r2SCAN+rVV10 run on CsCu2In9 intermetallic (P6/mmm, #191) finished: proportion of the equilibrium crystal habit covered by {0001} faces = 11.2 %
r2SCAN+rVV10 run on Cs2RbAs2Cl9 (P-3m1, #164) finished: proportion of the equilibrium crystal habit covered by {0001} faces = 32.8 %
r2SCAN run on pentaniobium trisilicide (Nb5Si3) (P63/mcm, #193) finished: proportion of the equilibrium crystal habit covered by {0001} faces = 0.7 %
r2SCAN run on Tb4TeS3 (P63/mmc) finished: proportion of the equilibrium crystal habit covered by {0001} faces = 5.6 %
r2SCAN run on Sc3SiN2 (P63/mmc, #194) finished: proportion of the equilibrium crystal habit covered by {0001} faces = 0.0 %